Task: estimate the r2SCAN+D3(BJ)-ATM result for a neutral S-on-W antisite (site 2 of 2) in Nb2W2S7Te [P3m1] (36-atom cell, from the pure elements) (remark: doubtful: it includes the strain energy of another functional's geometry).
Answer: formation energy 4.96 eV

Q: What does HSE give for a neutral arsenic vacancy defect (site 1 of 3) in Ga$_3$NAs$_2$ [Pmm2] (24-atom supercell, referenced to the pure elements) (remark: doubtful: it includes the strain energy of another functional's geometry)?
A: The formation energy is 2.50 eV.